orthorhombic ZnGaAlO₄ [Imma] / HSE06 / calculated electronic band gap: 5.08 eV
MgZn3S4 [P-43m] / derived from HSE06, and from the study of doping limits (r2SCAN+rVV10, against HSE06's band edges) / Fermi energy range ΔE_F between the two doping limits: 3.51 eV
rhombohedral Li₄Ta₃NbO₁₂ [R3], W substitutional on Ta / the study of a defect in DD-RSH-CAM (with r2SCAN's lattice and size correction) / defect acceptor level above the VBM (DD-RSH-CAM): 4.89 eV
monoclinic SmNi₂Sn₂ [P2₁/m], (0 1 3) slab, without spin polarization / r2SCAN (remark: perhaps lowered by a distortion) / surface energy σ: 1.16 J m⁻²
ZnZr8N4 [I4/m], interstitial Al / r2SCAN (remark: with one Zn atom pushed out of its site, for that concentration alone, with the framework broken) / binding energy of a single interstitial Al atom: -0.34 eV
hexagonal Sr₂Pt₇In₁₂ [P6̄], (213̄1) slab / RPBE / CH₃ adsorption energy using the revised PBE functional of Hammer, Hansen and Nørskov: 0.74 eV
orthorhombic GaB₃₁N₃₂ [Imm2], (0 1 0) slab / r2SCAN+rVV10 / surface energy σ: 0.19 J m⁻²
tetragonal Ti₅N₄ [I4/m], (3 1 0) slab / r2SCAN / surface energy σ: 1.74 J m⁻²